First-principles data

C10H4Cl6N2 [No. 15] by r2SCAN with spin–orbit coupling → valence spin splitting 0.00 meV, valence spin splitting coefficient α 0.00 eV Å, conduction spin splitting 0.00 meV, conduction spin splitting coefficient α 0.00 eV Å
Ta4GaSi [P4/mcc] by r2SCAN → states at the Fermi level per eV per atom of its element (Ta 5d) 0.67, states at the Fermi level per eV per atom of its element (Ga 4s) 0.011, states at the Fermi level per eV per atom of its element (Ga 4p) 0.078, states at the Fermi level per eV per atom of its element (Si 3p) 0.058
Mg8AuGa2 [No. 71] by r2SCAN → states at the Fermi level per eV per atom of its element (Au 5d) 0.046, states at the Fermi level per eV per atom of its element (Ga 4s) 0.048, states at the Fermi level per eV per atom of its element (Ga 4p) 0.46
EuMoON2 [No. 1] by r2SCAN → formation energy -1.55 eV per atom